Ge₃Sr₅ [I4/mcm], In substituting for Ge (8-fold site), 1 in 12 by r2SCAN → substitution energy E_sub 0.52 eV
CrCo3 [P4/mmm], Ir substituting for Co (next to 8 Co and 4 Cr), 1 in 24 by r2SCAN (remark: doubtful) → substitution energy E_sub -1.08 eV
Ta3Ti2VC6 [P-1], W substituting for Ta (site 2 of 2), 1 in 6 by SCAN+rVV10 (remark: doubtful: it includes the strain energy of another functional's geometry) → substitution energy E_sub 1.62 eV
Se₃Y₄Zn [I4/mmm], S substituting for Se (site 1 of 2), 1 in 12 by r2SCAN+D3(BJ) → substitution energy E_sub -0.51 eV
CuLuSe₃Sr [Cmcm], Te substituting for Se (5-fold site), 1 in 18 by PBEsol → substitution energy E_sub 0.83 eV
Mo₃NbSe₆Te₂ [P3m1], I substituting for Te (site 1 of 2), 1 in 8 by HSE06 (remark: doubtful: it includes the strain energy of another functional's geometry) → substitution energy E_sub 1.29 eV
Ca2TiIr3 [P63/mmc], Sc substituting for Ti, 1 in 6 by PBEsol → substitution energy E_sub 0.23 eV
CdHgS₃Zn [P2₁], Ag substituting for Hg, 1 in 6 by SG4 (remark: doubtful: it includes the strain energy of another functional's geometry) → substitution energy E_sub 1.00 eV
S₂Se₈Sn₄Ti [P3m1], Cl substituting for S (site 2 of 2), 1 in 6 by PET-MAD-S 1.6+D3(BJ) (machine-learned potential) → substitution energy E_sub -0.50 eV
chalcopyrite AlCuS₂, Ni substituting for Al, 1 in 8 by MACE-MPA-0 (machine-learned potential) → substitution energy E_sub 2.35 eV
As₂Ge₂Te₅ [P3̄m1], Au substituting for Ge, 1 in 8 by rev-vdW-DF2 → substitution energy E_sub 0.25 eV
orthorhombic AgCNS [Pnnm], Mo substituting for Ag, 1 in 8 by AM05 (remark: doubtful: it includes the strain energy of another functional's geometry) → substitution energy E_sub 2.72 eV
Pd5BiSe2, Sb substituting for Bi in a sheet, 1 in 4 by optB88-vdW (remark: doubtful: it includes the strain energy of another functional's geometry) → substitution energy E_sub -0.39 eV
chalcopyrite As₂CdSi [I4̄2d], N substituting for As, 1 in 16 by HSE06 → substitution energy E_sub 0.50 eV
Cu₃PdSn₄Sr₂ [C222], Ca substituting for Sr, 1 in 6 by vdW-DF2 (remark: doubtful: it includes the strain energy of another functional's geometry) → substitution energy E_sub 0.45 eV
Cd₂SSe [P1̄], P substituting for S (site 1 of 2), 1 in 9 by HSE06 (remark: doubtful: it includes the strain energy of another functional's geometry) → substitution energy E_sub 2.51 eV
Ag₂BeSe₄Si [I4̄], Zn substituting for Ag (site 1 of 2), 1 in 10 by BEEF-vdW (remark: doubtful: it includes the strain energy of another functional's geometry) → substitution energy E_sub 0.73 eV
Co₂Mo₂Ni₃Si₈ [R3m], As substituting for Si (site 6 of 8), 1 in 24 by optB88-vdW (remark: doubtful: it includes the strain energy of another functional's geometry) → substitution energy E_sub 0.28 eV
Ca₂IrLaSr [P2/m], Fe substituting for Ir, 1 in 6 by r2SCAN+rVV10 (remark: doubtful: it includes the strain energy of another functional's geometry) → substitution energy E_sub 2.46 eV
CuF₆K₂Na elpasolite, Hg substituting for Cu, 1 in 4 by optB88-vdW (remark: doubtful: it includes the strain energy of another functional's geometry) → substitution energy E_sub 1.49 eV
C₂CsI₃N₂ [Pmmn], O substituting for N, 1 in 8 by r2SCAN+D4 → substitution energy E_sub -1.66 eV
MoRh4 [C2/m], W substituting for Mo, 1 in 6 by PBEsol → substitution energy E_sub -0.08 eV
CrGaV₆ [Pm3̄], Si substituting for Ga, 1 in 4 by PBEsol → substitution energy E_sub -1.15 eV
Al₈Hf₃Ti [R3m], Nb substituting for Ti, 1 in 4 by HSE06 → substitution energy E_sub 0.15 eV
C15 Co₂Ti [Fd3̄m], Na substituting for Ti, 1 in 8 by PBEsol → substitution energy E_sub 3.09 eV
CN₄Si₂ [Pc], vanadium substituting for Si, 1 in 8 by r2SCAN → substitution energy E_sub 1.52 eV
CaPd₆Sn₆ [C2/m], Sb substituting for Sn (site 2 of 3), 1 in 12 by PBEsol → substitution energy E_sub 0.33 eV
Co₇Ir [Fm3̄m], Cu substituting for Co (next to 12 Co), 1 in 28 by SevenNet-0 (machine-learned potential) → substitution energy E_sub 0.25 eV
ZrTaMo2S8 [Pmm2], W substituting for Mo (site 1 of 2), 1 in 4 by r2SCAN+SOC (remark: doubtful: it includes the strain energy of another functional's geometry) → substitution energy E_sub 0.20 eV
Cu₂LaSb₂ [Cmme], Bi substituting for Sb (4-fold site), 1 in 12 by r2SCAN+SOC (remark: doubtful: it includes the strain energy of another functional's geometry) → substitution energy E_sub 0.54 eV
D024 Pt₃Ti, Ga substituting for Pt (site 1 of 2), 1 in 24 by r2SCAN → substitution energy E_sub 0.56 eV
AgF₁₂P₂, As substituting for P in a sheet, 1 in 6 by HSE06 (remark: doubtful: it includes the strain energy of another functional's geometry) → substitution energy E_sub 3.05 eV